{"compound": "non-crystalline InGaZnO4 formed by cooling at 3 kelvin per picosecond", "system": "In atom (neighbours O at 2.05, 2.15 and 2.33 Å; nearest metal Ga at 3.20 Å; 1.7 Å from the defect) with the most spin in its sphere at an O vacancy (charge +1; the missing O was bonded to 1 In, 1 Ga and 2 Zn; nearest metals In at 1.7 Å, Ga at 2.0 Å, Zn at 2.3 Å, Zn at 2.6 Å and Ga at 3.5 Å)", "method": "r2SCAN", "remark": "not checked against measurements; a learned potential made the glass; this method's Ga and In couplings were 30 to 70% too small in two measured radicals; the isotropic part lacks core polarization; this form is never the stable one in HSE06", "isotropic ¹¹⁵In hyperfine coupling [MHz]": 6299, "principal ¹¹⁵In hyperfine value (smallest in size) [MHz]": 6193, "principal ¹¹⁵In hyperfine value (middle in size) [MHz]": 6194, "principal ¹¹⁵In hyperfine value (largest in size) [MHz]": 6510}